Compound, Functional, Remark, Result
"a single Mo adatom on Mo(110), with half a layer of O in threefold hollows (2×1)", r2SCAN+rVV10, "the adatom is metastable, as it's lower once it enters or rearranges the surface", "shortest interatomic distance to O at the equilibrium adsorption site (lowest in energy) 1.89 Å; perpendicular height over the clean surface's highest atom, in the most favorable site 0.69 Å; atoms-in-molecules (AIM) charge at the lowest-energy site 0.95 e; abs(μ_spin) on the adatom (Hirshfeld, lowest site) 0.00 Bohr magnetons"
one C atom adsorbed on the bare (0001) surface of α-Al2O3, r2SCAN+rVV10, -, "shortest interatomic distance to O at the equilibrium adsorption site (lowest in energy) 1.43 Å; perpendicular height over the clean surface's highest atom, in the most favorable site 1.34 Å; atoms-in-molecules (AIM) charge at the lowest-energy site -0.18 e; abs(μ_spin) on the adatom (Hirshfeld, lowest site) 0.01 Bohr magnetons"
one Cu atom coadsorbed with 0.25 monolayer of O on Ir(111), r2SCAN+rVV10, the added element's arrangement is assumed, "d_min(adatom–O) at the saddle point of the lowest-energy hopping path 2.11 Å; vertical distance above the clean surface's outermost atom at the saddle of the minimum-barrier hop 0.77 Å; q_Bader(TS), lowest-barrier hop 0.49 e; abs(μ_spin) on the adatom (Hirshfeld, easiest-hop saddle) 0.00 Bohr magnetons"